{"compound": "inward hopping of Si atoms at the RuAl(110) surface with Al/Ru termination", "system": "1.3 Si atoms/nm², from its most stable site on the surface to that 2.15 to 4.3 Å deep", "method": "r2SCAN+rVV10 on rescaled rev-vdW-DF2 geometries", "remark": "not checked against measurements; the slab may have a lower magnetic state; the saddle leads to a state with a displaced host atom", "overall barrier (without zero-point energy) [eV]": 5.15}
{"compound": "α-cristobalite SiO2(101) with 4.9 single silanols per nm²", "system": "band of the Hf-O stretch of OH bonded to Hf (the higher in wavenumber of 2 such; one mode per cell) at the reacting site before the step Hf-O-H* + SiMe3(NMe2) → Hf-O-SiMe3* + HNMe2 (earlier: HfCl4 binds at O-H and loses Cl as HCl, then H2O replaces the grafted group's Cl with OH, releasing HCl (three times)), 1.6 nm² cell", "method": "PBEsol", "remark": "such values missed their lab check in r2SCAN+rVV10; less sure, as it couples to atoms that were held", "harmonic wavenumber [cm-1]": 695}
{"compound": "protolytic ligand substitution of WF6(g) with CH3C(O)OH(g) that produces W(CH3C(O)O)F5(g) and releases HF(g)", "method": "PW6B95-D3(BJ)//ωB97X-D3(BJ)", "remark": "the same calculation in ωB97M-V missed its lab check on transition metals' reaction enthalpies", "reaction enthalpy at 298 K [kJ/mol]": 34.7}
{"compound": "gaseous CH3B(CH3)SiCl2CH3", "method": "ωB97X-D3(BJ)", "dipole moment [D]": 2.77}
{"compound": "germanium", "space_group": "Fd-3m, cubic", "system": "ordered alloy with B substituting for 1 of 16 Ge atoms, neutral Ge15B cell of symmetry F-43m, in shear on (111) along [11-2], other stresses relaxed", "method": "r2SCAN", "volume change (at 21% shear strain) [%]": -0.4, "volume change (at 24.5% shear strain) [%]": -0.7, "volume change (at 26% shear strain) [%]": -1.0, "volume change (at 28% shear strain) [%]": -1.2, "volume change (at 31.5% shear strain) [%]": -1.9, "volume change (at 35% shear strain) [%]": -2.5}
{"compound": "non-crystalline In–Ga–Zn oxide with [In]:[Ga]:[Zn] = 4:1:1", "system": "11 non-hydroxyl O atoms (those within 4 Å of the defect) at interstitial H (charge +1; as a hydroxyl; nearest metals Ga at 2.7 Å, Ga at 2.7 Å, In at 2.8 Å, In at 2.8 Å and In at 3.0 Å)", "method": "r2SCAN", "remark": "not checked against measurements; a learned potential made the glass; without the cell's charged background, about 0.2 eV higher per unit of positive charge", "mean initial-state O 1s binding-energy shift (relative to the same atoms without the defect) [eV]": 0.13}
{"compound": "Y at the Cu(111)/TiN(111) coincidence interface with N-terminated TiN", "system": "one solute atom per 0.66 nm², matched at 4:3 surface cells, rotated by 30°, TiN strained by -2.4% and -2.4%", "method": "PBEsol", "remark": "the same calculation in r2SCAN missed its lab check; an idealized interface, with no sites tried inside the TiN; may depend strongly on the coverage; the two sides sheared, so it depends on the coverage", "Rice-Wang change in the work of separation per solute atom (negative if embrittling) (solute on the Cu fracture surface) [eV]": 0.73}
{"compound": "gaseous SiBr3I", "system": "name: tribromoiodosilane", "method": "G0W0@ωB97X-D3(BJ)//ωB97X-D3(BJ)", "binding energy of occupied level 1 (counted from the highest, with levels of like energy grouped) [eV]": 10.2, "binding energy of occupied level 2 (counted from the highest, with levels of like energy grouped) [eV]": 10.8, "binding energy of occupied level 3 (counted from the highest, with levels of like energy grouped) [eV]": 11.3, "binding energy of occupied level 4 (counted from the highest, with levels of like energy grouped) [eV]": 11.9, "binding energy of occupied level 5 (counted from the highest, with levels of like energy grouped) [eV]": 13.5, "binding energy of occupied level 6 (counted from the highest, with levels of like energy grouped) [eV]": 13.9}